First-principles data

Q: What does DFT (r2SCAN) give for Hf2Co2Ni5 [C2/m, No. 12]?
A: The 44 component of the elastic stiffness tensor in Voigt notation is 90.0 GPa, the 55 component of the elastic stiffness tensor in Voigt notation is 52.0 GPa, the 66 component of the elastic stiffness tensor in Voigt notation is 82.1 GPa, the 15 component of the elastic stiffness tensor in Voigt notation is -15.9 GPa, the 25 component of the elastic stiffness tensor in Voigt notation is 28.1 GPa and the 35 component of the elastic stiffness tensor in Voigt notation is -6.4 GPa.

Q: What does DFT (r2SCAN) give for HfZrRhZn [P4mm, No. 99]?
A: The 11 component of the elastic stiffness tensor in Voigt notation is 195 GPa, the 12 component of the elastic stiffness tensor in Voigt notation is 138 GPa, the 13 component of the elastic stiffness tensor in Voigt notation is 115 GPa, the 33 component of the elastic stiffness tensor in Voigt notation is 176 GPa, the 44 component of the elastic stiffness tensor in Voigt notation is 42.1 GPa and the 66 component of the elastic stiffness tensor in Voigt notation is 59.6 GPa.

Q: What does DFT (r2SCAN) give for Mg3InSn2 [Cmmm, No. 65]?
A: The 11 component of the elastic stiffness tensor in Voigt notation is 62.2 GPa, the 12 component of the elastic stiffness tensor in Voigt notation is 48.8 GPa, the 13 component of the elastic stiffness tensor in Voigt notation is 34.5 GPa, the 22 component of the elastic stiffness tensor in Voigt notation is 63.6 GPa, the 23 component of the elastic stiffness tensor in Voigt notation is 33.6 GPa and the 33 component of the elastic stiffness tensor in Voigt notation is 88.3 GPa.

Task: estimate the r2SCAN+rVV10 result for C14H18O12S2Zn [P-1, No. 2].
Answer: 11 component of the elastic stiffness tensor in Voigt notation 47.8 GPa, 12 component of the elastic stiffness tensor in Voigt notation 17.2 GPa, 13 component of the elastic stiffness tensor in Voigt notation 19.2 GPa, 22 component of the elastic stiffness tensor in Voigt notation 31.8 GPa, 23 component of the elastic stiffness tensor in Voigt notation 14.4 GPa and 33 component of the elastic stiffness tensor in Voigt notation 108 GPa

Task: estimate the DFT (r2SCAN) result for LaMgN3 [P-1].
Answer: 24 component of the elastic stiffness tensor in Voigt notation -2.5 GPa, 25 component of the elastic stiffness tensor in Voigt notation 2.1 GPa, 26 component of the elastic stiffness tensor in Voigt notation -0.6 GPa, 34 component of the elastic stiffness tensor in Voigt notation -7.8 GPa, 35 component of the elastic stiffness tensor in Voigt notation -11.7 GPa and 36 component of the elastic stiffness tensor in Voigt notation -7.8 GPa

Q: What does DFT (r2SCAN) give for TiMo2Ge6 [C222, No. 21]?
A: The 11 component of the elastic stiffness tensor in Voigt notation is 282 GPa, the 12 component of the elastic stiffness tensor in Voigt notation is 70.3 GPa, the 13 component of the elastic stiffness tensor in Voigt notation is 90.2 GPa, the 22 component of the elastic stiffness tensor in Voigt notation is 289 GPa, the 23 component of the elastic stiffness tensor in Voigt notation is 78.7 GPa and the 33 component of the elastic stiffness tensor in Voigt notation is 387 GPa.

Task: estimate the DFT (r2SCAN) result for La2Pd2Al [C2/c].
Answer: 44 component of the elastic stiffness tensor in Voigt notation 23.3 GPa, 55 component of the elastic stiffness tensor in Voigt notation 27.6 GPa, 66 component of the elastic stiffness tensor in Voigt notation 30.1 GPa, 15 component of the elastic stiffness tensor in Voigt notation -3.5 GPa, 25 component of the elastic stiffness tensor in Voigt notation 4.8 GPa and 35 component of the elastic stiffness tensor in Voigt notation -1.6 GPa

Q: What does DFT (r2SCAN) give for Pt2Cu3Zn4 [C2/m, No. 12]?
A: The 44 component of the elastic stiffness tensor in Voigt notation is 79.3 GPa, the 55 component of the elastic stiffness tensor in Voigt notation is 44.1 GPa, the 66 component of the elastic stiffness tensor in Voigt notation is 78.6 GPa, the 15 component of the elastic stiffness tensor in Voigt notation is 30.7 GPa, the 25 component of the elastic stiffness tensor in Voigt notation is -3.7 GPa and the 35 component of the elastic stiffness tensor in Voigt notation is -24.4 GPa.

Q: What does DFT (r2SCAN) give for Ba3Au2Al9 [Immm]?
A: The 11 component of the elastic stiffness tensor in Voigt notation is 126 GPa, the 12 component of the elastic stiffness tensor in Voigt notation is 34.9 GPa, the 13 component of the elastic stiffness tensor in Voigt notation is 34.5 GPa, the 22 component of the elastic stiffness tensor in Voigt notation is 65.9 GPa, the 23 component of the elastic stiffness tensor in Voigt notation is 15.7 GPa and the 33 component of the elastic stiffness tensor in Voigt notation is 123 GPa.

Task: estimate the DFT (r2SCAN) result for Ba3Zn2Sn4 [C2/m].
Answer: 11 component of the elastic stiffness tensor in Voigt notation 63.2 GPa, 12 component of the elastic stiffness tensor in Voigt notation 24.1 GPa, 13 component of the elastic stiffness tensor in Voigt notation 19.0 GPa, 22 component of the elastic stiffness tensor in Voigt notation 91.7 GPa, 23 component of the elastic stiffness tensor in Voigt notation 19.8 GPa and 33 component of the elastic stiffness tensor in Voigt notation 79.2 GPa

Q: What does r2SCAN+rVV10 give for AgC2N2H4S [P-1, No. 2]?
A: The 11 component of the elastic stiffness tensor in Voigt notation is 50.2 GPa, the 12 component of the elastic stiffness tensor in Voigt notation is 16.0 GPa, the 13 component of the elastic stiffness tensor in Voigt notation is 29.7 GPa, the 22 component of the elastic stiffness tensor in Voigt notation is 28.8 GPa, the 23 component of the elastic stiffness tensor in Voigt notation is 14.6 GPa and the 33 component of the elastic stiffness tensor in Voigt notation is 37.0 GPa.

Q: What does DFT (r2SCAN) give for VCrPd6 [P4/mmm, No. 123]?
A: The 11 component of the elastic stiffness tensor in Voigt notation is 220 GPa, the 12 component of the elastic stiffness tensor in Voigt notation is 154 GPa, the 13 component of the elastic stiffness tensor in Voigt notation is 150 GPa, the 33 component of the elastic stiffness tensor in Voigt notation is 219 GPa, the 44 component of the elastic stiffness tensor in Voigt notation is 100 GPa and the 66 component of the elastic stiffness tensor in Voigt notation is 107 GPa.